Calculated properties

Within HSE06 hybrid DFT, cubic PtSbSe in P213 (r2SCAN structure) is found to have a ballistic-limit conductance per cross-sectional area, current crossing the (001) plane of 0.345 ×10¹⁵ S/m², a ballistic-limit conductance per cross-sectional area, current crossing the (110) plane of 0.326 ×10¹⁵ S/m² and a ballistic-limit conductance per cross-sectional area, current crossing the (111) plane of 0.330 ×10¹⁵ S/m².

Within LAK on r²SCAN geometries, an O atom (bonded to 3 In; 2.77 Å from the defect) at an O vacancy holding one H (charge -1; as H on metal; the missing O was bonded to 3 In and 1 Zn; nearest metals Ga at 1.7 Å, In at 1.7 Å, In at 2.5 Å, In at 2.9 Å and Zn at 3.2 Å) in amorphous indium gallium zinc oxide with an atomic ratio of In:Ga:Zn = 4:1:1 (remark: such values missed their lab check; a learned potential made the glass; metals trap two of the electrons, and in HSE06 such forms are almost never as stable as charge +1; the sign means little, as η is near 1) is found to have a C_Q(¹⁷O) of -3.01 MHz.

Within r²SCAN+rVV10//rev-vdW-DF2, CH3Cl(ads) → CH3(ads) + Cl(ads) on CoSi2(110) with mixed Co/Si termination (remark: not checked against measurements) is found to have a surface reaction energy ΔE, each adsorbate in its own cell of -1.44 eV.

Within LAK on r²SCAN geometries, an In atom (bonded to 6 O; 3.32 Å from the defect) at an O vacancy (charge 0; the missing O was bonded to 1 In and 3 Zn; nearest metals Zn at 1.7 Å, Zn at 1.8 Å, In at 2.0 Å, Zn at 2.4 Å and In at 3.3 Å) in amorphous indium-zinc oxide (1:3 In:Zn) (remark: such values missed their lab check, which had only other elements; a learned potential made the glass; the sign means little, as η is near 1) is found to have a ¹¹⁵In NMR quadrupolar coupling parameter C_Q of 138 MHz.

the reaction [Hg(H2O)6]²⁺ + C6H4N3⁻ ⇌ [Hg(C6H5N3)(OH)(H2O)2]⁺ + 3 H2O in aqueous solution (ligand, in any protonation state: benzotriazole) was studied in ωB97M-V/SMD//B3LYP-D4 with no outer waters (remark: this method missed its lab check; the method's mean absolute error on like measurements is 8.1 log units), where its log10 of the complex formation constant at 25 °C equals 16.7 and its standard Gibbs free energy change for the reaction at 25 °C equals -95.3 kJ mol⁻¹.

Within GGA-PBEsol, vacancy-compensated Be-doped wurtzite GaN (Be on 6.25% of cation sites, vacancies on 2.08% of N sites) (stress-free, one quasi-random Ga45Be3N47 cell) (remark: the same calculation in HSE06 missed its lab check) is found to have a calculated band gap (counting any defect levels) of 1.10 eV.

Within RPBE on rescaled rev-vdW-DF2 geometries, the C_Rh defect 1.2 Å below the Rh(110) surface (C relaxes off the site) (remark: the same calculation in rev-vdW-DF2 missed its lab check on pure metals) is found to have a ΔE_sub for C replacing Rh, with μ(C) = E(CH4, gas) − 2 E(H2, gas) and μ(Rh) = E(solid Rh) per atom of 2.56 eV and a ΔE_seg (this site minus the equivalent site at 5.2 Å depth) of -0.86 eV.

Within optB88-vdW//r²SCAN+rVV10, the reaction O-[C4H12NSi]* + Hf(NMe2)4 → O-Hf(NMe2)3* + [C4H12NSi]NMe2 (Hf(NMe2)4 = tetrakis(dimethylamido)hafnium) at a full inhibitor layer of bis(dimethylamino)dimethylsilane (bound by SiMe2(NMe2)2 + H* → SiC4H12N* + C2H7N; 1.4 per nm²), less one molecule per cell, on Cu2O(100) with a bridging OH density of 5.6 nm⁻², as a model of the native oxide on Cu (1.43 nm² cell) (remark: not checked against measurements) is found to have a transition-state energy relative to the separated reactants of 0.30 eV, an activation energy Ea referenced to the adsorbed state of 1.91 eV, a ΔE, separated reactants → adsorbed products of -0.07 eV and a reaction energy from the separated reactants to the separated products of -0.50 eV.

Within r2SCAN meta-GGA, Mo at the symmetric tilt GB in hcp Ru with boundary plane (11-23) and tilt axis [1-100] (1.21 solute atoms per nm²) (remark: this method missed its lab check) is found to have a minimum segregation energy over all sites, relative to the most stable bulk Ru site (negative if bound) of -0.34 eV.

wz-Al0.75Sc0.25N:Mg,Zr with 2.08% Mg and 2.08% Zr as percentages of all cation sites (stress-free, one quasi-random Al34Sc12ZrMgN48 cell) was studied in r²SCAN+rVV10, where its effective coordination number around Zr equals 4.0, its d_mean(Zr), bond length equals 2.073 Å, its effective coordination number around N equals 3.8 and its d_mean(N), bond length equals 1.935 Å.

Within ωB97X-D3(BJ), gaseous BMe2(NH2) (name: aminodimethylborane) is found to have a central atom–ligand distance d(B–C) of 1.584 Å, a distance between B and N of 1.404 Å, a C-B-C bond angle of 121 deg and an angle between the B–C and B–N bonds of 120 deg.

w-Al0.75Sc0.25N:La with La at 8.33% of cation sites ((0001) film at -3% biaxial strain, one quasi-random Al32Sc12La4N48 cell) was studied in r²SCAN+rVV10, where its effective coordination number around N equals 3.6 and its d_mean(N), bond length equals 1.928 Å.

Within B3LYP-D4/C-PCM, the intermediate in the aqueous cleavage of the Si-Si bond of Si(OH)3-SiH3 (a cluster model of silicon) by water (6 further explicit waters, in pure water, associative path; at this point: adduct) is found to have a Si(central)–Si(leaving) bond length of 2.367 Å.

A Ga atom (bonded to 4 O; 3.03 Å from the defect) at interstitial H (charge -1; as H on metal; nearest metals In at 1.8 Å, Zn at 2.0 Å, Ga at 2.9 Å, Ga at 3.0 Å and Ga at 3.2 Å) in amorphous-phase InGaZnO4 was studied in HSE06 on r²SCAN geometries (remark: such values missed their lab check; a learned potential made the glass; usually not the lowest form at this charge; includes a lasting rearrangement of the glass), where its ⁷¹Ga quadrupolar coupling constant C_Q equals -13.6 MHz.

Within PBE0-D3(BJ)/SMD//B3LYP-D4, silicon–bromine bond cleavage by HF in aqueous media on a halogen-etched silicon surface modeled as a SiH2(SiH3)–Br cluster (3 further explicit waters, etchant at 1 mol/L, associative path) (remark: this method missed its lab check) is found to have a G(reactant complex) − G(separated reactants) at 25 °C of 31.7 kJ mol⁻¹, a ΔG of the adduct intermediate with respect to the separate reactants at 25 °C of 4.0 kJ mol⁻¹ and a relative free energy of the product complex (PC) at 25 °C, with the sum of the isolated reactants set to zero of -15.5 kJ mol⁻¹.

Within PBE0-D3(BJ)//ωB97X-D3(BJ), the electron-induced dipolar dissociation of gaseous SiHClBrI into Cl⁻ and SiHBrI⁺ (remark: not checked against measurements) is found to have a thermodynamic threshold energy at 0 K of 8.49 eV.

The reaction N-H* + HfCl4 → N-HfCl3* + HCl at a full inhibitor layer of CF3COOH (bound by CF3COOH + NH2* → C2O2F3* + NH3; 3.4 per nm²), less one molecule per cell, on NH2/NH-terminated amorphous Si3N4 (4.3 NH2/nm², 4.3 NH/nm²) (1.16 nm² cell) was studied in HSE06-D3(BJ)//r²SCAN+rVV10 (remark: not checked against measurements; its edge-sharing tetrahedra may be unusually reactive; one patch of a glass that a learned potential made; the slab has a lower form), where its transition-state energy relative to the separated reactants equals -0.10 eV, its activation energy Ea referenced to the adsorbed state equals 0.96 eV, its inhibitor-induced shift in transition-state energy (inhibited minus uninhibited surface, each at its best site) equals 1.40 eV, its ΔE, separated reactants → adsorbed products equals -0.37 eV and its reaction energy from the separated reactants to the separated products equals -0.06 eV.

a substrate-free film of 10 cation layers cut parallel to (001) from crystalline TiO2 of the α-PbO2 structure type (Pbcn) (indexed on a 4.5 × 5.5 × 4.9 Å cell, bare) was studied in r²SCAN+rVV10 (remark: not checked against measurements), where its effective coordination number in cation layer 1 from the surface, averaged over both faces equals 4.3, its effective coordination number in cation layer 2 from the surface, averaged over both faces equals 5.6, its effective coordination number in cation layer 3 from the surface, averaged over both faces equals 5.5, its effective coordination number in cation layer 4 from the surface, averaged over both faces equals 5.6 and its effective coordination number in cation layer 5 from the surface, averaged over both faces equals 5.6.

Within PBE0-D3(BJ)//ωB97X-D3(BJ), gaseous CaF (name: calcium monofluoride) (remark: not checked against measurements) is found to have an ionisation energy (vertical) of 5.92 eV, an adiabatic ionisation energy of 5.84 eV, a vertical first electron affinity of 0.92 eV, an electron affinity E(optimized neutral) − E(optimized anion) of 0.93 eV and an anion vertical electron detachment energy (VEDE) of 0.97 eV.

Within HSE06 + transition-state theory with r²SCAN prefactors, O vacancy in amorphous Ga–Zn–O with a cation ratio Ga:Zn of 1:5 (mean over samples) (remark: a learned potential made the glass; not checked against measurements) is found to have a log10 of the defect diffusion coefficient in cm²/s at 100 °C, with the Fermi level at the CBM and trapping at charge 0 of -24.3, a log10 of the defect diffusion coefficient in cm²/s at 200 °C, with the Fermi level at the CBM and trapping at charge 0 of -19.4, a log10 of the defect diffusion coefficient in cm²/s at 300 °C, with the Fermi level at the CBM and trapping at charge 0 of -16.2 and a log10 of the defect diffusion coefficient in cm²/s at 400 °C, with the Fermi level at the CBM and trapping at charge 0 of -14.0.

The reaction O-H* + Hf(NMe2)4 → O-Hf(NMe2)3* + HNMe2 (Hf(NMe2)4 = tetrakis(dimethylamido)hafnium) at a full inhibitor layer of methanesulfonic acid (bound by MeSO3H + OH* → CH3SO3* + H2O; 4.2 per nm²), less one molecule per cell, on OH-terminated amorphous HfO2 (6.7 OH nm⁻²) (1.19 nm² cell, gas at 10 Pa) was studied in transition-state theory on r²SCAN+rVV10 (remark: not checked against measurements; an unconfirmed saddle; one patch of a glass that a learned potential made; the reference layer relaxed to a lower form; with estimated vibrations), where its Arrhenius activation energy for reaction from the adsorbed state (250 °C) equals 0.41 eV, its log10 of the prefactor of the reaction from the adsorbed state in s⁻¹ at 250 °C equals 7.9, its log10 of the rate constant from the adsorbed state in s⁻¹ at 250 °C equals 3.9, its log10 of the back-reaction rate constant in s⁻¹ at 250 °C equals 12.5 and its decadic logarithm of the reaction probability per incident molecule at 250 °C equals -7.6.

The reaction Si-H* + MoO2Br2 → Si-Br* + MoHO2Br on Si(100)-(2×1), with one H on each dimer atom (1.18 nm² cell, gas at 10 Pa) was studied in transition-state theory on r²SCAN+rVV10 (remark: this method missed its lab check on sticking probabilities; with estimated vibrations), where its log10 of the prefactor of the reaction from the adsorbed state in s⁻¹ at 250 °C equals 12.0 and its log10 of the rate constant from the adsorbed state in s⁻¹ at 250 °C equals 2.3.

Within HSE06-D3(BJ)//r²SCAN+rVV10, the etch step *Sr + *OH + HBr(g) → *Sr-Br + H2O(g) (HBr turning OH into H2O, with its Br going to Sr) on hydroxylated tetragonal SrTiO3(001), SrO-ended, with 3.3 OH that bridge two Sr and 3.3 lattice OH per nm² (1.21 nm² cell) (remark: not checked against measurements; no saddle was found; the surface is metastable, as it has a lower form) is found to have an overall activation energy with desorption included, taken as the largest climb from any state to a later one of 0.57 eV.

Within HSE06 hybrid DFT, W-for-Zr substitution in a freestanding 1T-phase ZrSe2 monolayer (remark: a lower bound, as the guest's own compounds aren't counted; not checked against measurements) is found to have a formation energy at q = 0 under zirconium-rich conditions with body-centered cubic tungsten as the W source of 4.44 eV and a formation energy at q = 0 under selenium-rich conditions with body-centered cubic tungsten as the W source of -0.27 eV.

the gas-phase reaction TiCl4 + H2 → TiHCl3 + HCl was studied in ωB97M-V//PBE0-D3(BJ) (remark: not checked against measurements), where its one-step enthalpic barrier at 298 K, measured from the isolated reactants equals 165.1 kJ mol⁻¹, its one-step Gibbs free energy barrier at 298 K and 1 bar relative to the separated reactants equals 193 kJ mol⁻¹, its one-step Gibbs free energy barrier at 500 K and 1 bar relative to the separated reactants equals 214 kJ mol⁻¹ and its one-step Gibbs free energy barrier at 700 K and 1 bar relative to the separated reactants equals 235 kJ mol⁻¹.

Within RPBE-D3//r²SCAN+rVV10, NH3 adsorbed on α-quartz SiO2(0001) with 9.7 × 10¹⁴ geminal silanols per cm² (coverage 0.70 per nm², intact) (remark: the same calculation in r2SCAN+rVV10 missed its lab check) is found to have an adsorbate binding energy Eb (more negative = stronger binding) of -0.49 eV.

Within ωB97M-V//ωB97X-D3(BJ), gaseous GaBr (name: gallium monobromide) is found to have a ΔE for cation relaxation from the neutral equilibrium structure of -0.03 eV and an E(anion//anion) − E(anion//neutral) of -0.14 eV.

titanium substituted for silicon at the (110) twin boundary in MnP-structured NiSi (1.47 solute atoms per nm²) was studied in r2SCAN meta-GGA (remark: not checked against measurements), where its most-stable-site segregation energy, bulk NiSi same-site reference, negative when bound equals -0.95 eV.

Within RPBE//PBE0-D3(BJ), the gas-phase reaction Nb2F10 → 2 NbF5 (remark: not checked against measurements) is found to have a heat of dissociation at 298 K of 10.9 kJ mol⁻¹.

Ir self-diffusion along the coincidence interface of Ir(111) with Ti(0001) (matched at 16:13 surface cells, rotated by 13.9°, Ti strained by 2.7% and 2.7%) was studied in GGA-PBEsol (remark: the same calculation in r2SCAN missed its lab check; an idealized interface; metastable, as the host can rebuild around the defect; the interface's composition is only metastable; a lower structure of the clean boundary exists), where its VFE of Ir equals 1.43 eV and its energy required to form an Ir self-interstitial equals -0.33 eV.

orthorhombic La3Pt4Zn4 in Immm (r2SCAN structure, axes a < b < c) was studied in r2SCAN meta-GGA, where its a-axis ρ₀λ figure of merit in the constant-mean-free-path approximation equals 13.2 ×10⁻¹⁶ Ω m², its ρ₀λ product along b (constant mean free path approximation) equals 18.4 ×10⁻¹⁶ Ω m², its product of bulk resistivity and electron mean free path for current along c, with constant mean free path equals 27.8 ×10⁻¹⁶ Ω m² and its ratio λ/⟨σ⟩ of mean free path to direction-averaged conductivity (constant λ) equals 18.0 ×10⁻¹⁶ Ω m².

Within ωB97M-V/SMD//B3LYP-D4 with no outer waters and a literature proton hydration energy, the aqueous half-reaction [Co(HO2)(H2O)5]²⁺ + e⁻ ⇌ [Co(HO2)(H2O)5]⁺ (ligand, in any protonation state: peroxide) (remark: this method missed its lab check; the method's mean absolute error on like measurements is 0.49 V; a ligand is largely a radical, so the oxidation state is only formal) is found to have a standard reduction potential on the SHE scale of 1.18 V.